- RhAcH6 (space group R-3m, No. 166), biaxially strained by -3% in the (0001) plane, cell otherwise fixed: sX-LDA calculated band gap 2.67 eV
- WSTe (space group R3m, No. 160): HSE06+D3(BJ) calculated band gap 0.75 eV